Compound & System & Method & Remark & Result \\
\hline
shorted metal-ferroelectric-metal structure of Pca2_1 Hf0.5Zr0.5O2(001) with Ti-terminated TiN(111) as top and bottom electrodes & 8 cation planes thick, ordered alloy, rock-salt TiN strained to fit the film, abrupt single-domain model, polarization counted from cubic fluorite, with 1/2 O removed and 1/2 F added for each outermost cation at its top interface, polarized toward the top interface, at the interface that the polarization points away from & r2SCAN+rVV10 & not checked against measurements & interlayer spacing between the last cation layer of the film and the first electrode layer 2.78 Å; rumpling of the electrode's first atomic plane 0.16 Å; electrode Bader charge (half nearest the interface) 6.12 e/nm²; average atoms-in-molecules (AIM) charge q(O) of the film's outermost oxygen -1.40 e; maximum O–cation rumpling at the film's termination (positive for O outward) 1.67 Å \\
germanium-I & Mn at a substitutional site (Mn_Ge), at the measured lattice, charge -2, spin 5/2, about Td symmetry, nucleus: Mn with 4 Ge at 2.45 to 2.46 Å, part of the defect and with the most spin & HSE06 hybrid DFT & not checked against measurements & ⁵⁵Mn NQCC (eQV_zz/h) 0.00 MHz \\